trigonal TiPt2S2Se4 (space group P3m1), As substitutional on Se (site 4 of 4), 25% As doping; PBE+D3(BJ); density of states within about 0.4 eV of the Fermi level 0.446 states/eV per atom
ZrWC (space group P3m1); DFT (PBEsol); lattice constant a 3.116 Å; lattice constant c 5.041 Å; density 11.24 g/cm³; mean distance to the nearest neighbour 2.180 Å; shortest distance between two atoms 2.136 Å
molybdenite (MoS2) (space group P6_3/mmc), Fe substitutional on Mo, (0001)-oriented, in-plane biaxial strain of +0.75%, 1 of 8 sites doped; PBE+D3(BJ); net spin moment of the cell 2 μB; largest spin moment on one atom 1.776 μB
fcc Tc, (001) face, 7.7-Å-thick slab; DFT (PBE); work function 4.45 eV [lab value: Tc (P63/mmc): work function = 4.88 eV (polycrystal)]